r2SCAN on HSE06 geometries run on wurtzite GaN (space group P63mc), Ti on Ga's site, charge 0, spin 1/2, about Cs symmetry, nucleus: Ga with 4 N at 1.94 to 1.95 Å, 3.2 Å from the atom with the most spin, mean of 2 alike finished: atomic spin population (Voronoi partitioning) = 0.006 electrons
r2SCAN on HSE06 geometries run on zinc-blende Si0.5Ge0.5, Cu_Si defect, an ordered alloy, charge 0, spin 1/2, about Cs symmetry, nucleus: Si with 4 Ge at 2.39 to 2.41 Å, 6.04 Å from the atom with the most spin, mean of 2 alike (remark: not the lowest state that a search found; not HSE06's ground state; probably depends on the cell's size; a mean over unlike nuclei or directions; sensitive to the k-mesh) finished: atomic spin population (Voronoi partitioning) = 0.022 electrons
r2SCAN on HSE06 geometries run on α-quartz silicon dioxide (space group P3221, trigonal), Au_Si defect, charge 0, spin 1/2, about C1 symmetry, nucleus: Au with 4 O at 1.88 to 1.92 Å, part of the defect, 1.88 Å from the atom with the most spin finished: atomic spin population (Voronoi partitioning) = 0.278 electrons
r2SCAN on HSE06 geometries run on silicon-I, nearest-neighbor Pt_Si–O_i pair, charge +1, spin 1/2, about Cs symmetry, nucleus: Si with 3 Si at 2.36 to 2.39 Å and 1 Pt at 2.37 Å, 2.37 Å from the atom with the most spin, mean of 2 alike (remark: probably depends on the cell's size) finished: atomic spin population (Voronoi partitioning) = 0.068 electrons